First-principles data

compound  system  theory  remark  result
alpha-cristobalite SiO₂ (101) surface, single silanol coverage 4.9 /nm²  reaction O-H* + SiMe3(NC4H8) → O-SiMe3* + pyrrolidine (first ligand exchange), 1.63 nm² slab cell  rev-vdW-DF2//r²SCAN+rVV10  r2SCAN+rVV10 missed its lab check on barriers; a higher saddle may lie on the way; a lower path may exist; includes a rearrangement after desorption  energetic span δE, max(E_j − E_i) with state j after state i, desorption included 0.52 eV
Si(100)-(2×1), with one Cl on each dimer atom  etch step (*Si)2(*SiCl)Si• + FNO(g) → (*Si)2(*SiCl)SiF + NO(g) (the dangling bond taking F from FNO), 1.18 nm² cell  RPBE//r²SCAN+rVV10  r2SCAN+rVV10 missed its lab check on barriers; no saddle was found; semilocal DFT tends to lower or remove radicals' barriers  maximum energy increase from any state to any later state along the reaction path, counting desorption 0.00 eV
fluorinated monoclinic HfO2(-111), with 18.3 F per nm²  ligand transfer F* + AlCl(CH3)2 → CH3* + AlFCl(CH3), which hands CH3 to a top Hf atom (originally bonded to 5 F and 3 O; already with 1 CH3 in place of as many F), 1.31 nm² cell  ωB97M-V//r²SCAN+rVV10  r2SCAN+rVV10 missed its lab check on barriers; a higher saddle may lie on the way; a lower path may exist; a surface atom is also pulled from its site; the barrier may be largely the molecule's release from another site; the product has a lower form; the starting surface has a lower form; the surface is metastable, as it has a lower form  highest overall barrier between any state and a later state, with the desorption step counted 2.87 eV
outward diffusive transport of carbon at the stepped (211)-oriented Ir surface  1.4 C/nm², most stable site at 2.15–4.3 Å depth → most stable site at depth ≤ 2.15 Å  RPBE on rescaled rev-vdW-DF2 geometries  -  overall classical barrier height (ZPE excluded) 1.40 eV